Formula; Symmetry; Case; Functional; Remark; Static k value; lab value
rhombohedral RbLaO2; R-3m; -; GGA-PBEsol; -; 19; -
CuAu-ordered Ga2PAs; -; +2% (001) biaxial strain; GGA-PBEsol; doubtful: the k-mesh, or the interpolation on it, may be too coarse; 15; -
La2SiO5; C2/c; +3% biaxial strain in the (001) plane, other dimensions held; r²SCAN; -; 14; -
Sr3AsClBr2; P4/mmm; -; GGA-PBEsol; -; 11; -
tetragonal CsLi2Cl3; P-4m2; -; GGA-PBEsol; -; 6; -
Li2CN2; I4/mmm; -1% biaxial strain in the (001) plane; LDA; -; 5; -
2H-SiC; P63mc; starting prototype: wurtzite; r²SCAN; -; 10; SiC (phase not stated): static permittivity = 9.72 (single crystal, infrared Lorentz oscillator parameter)
AgTlGeF6; F-43m; -; GGA-PBEsol; -; 11; -
rhombohedral LiVSe2; R3m; -; GGA-PBEsol; doubtful; 21; -
tetragonal RbLiSe; P4/nmm; uniaxial strain ∥ [100]: -1.2%; GGA-PBEsol; -; 8; -
tetragonal CaC2; I4/mmm; -3.6% equibiaxial strain in (110), other strain components zero; GGA-PBEsol; -; 10; -
BeHg3S4; P-43m; -; GGA-PBEsol; doubtful; 19; -
trigonal CsPO2; P3121; -; GGA-PBEsol; -; 9; -
Ca6SO2F6; P-31m; -; r2SCAN+D3(BJ)-ATM; -; 13; -
RbAuSe; Cmcm; +2% biaxial strain in the (001) plane; GGA-PBEsol; -; 9; -
tetragonal MgBeZn2Se4; I-42m; -; GGA-PBEsol; -; 9; -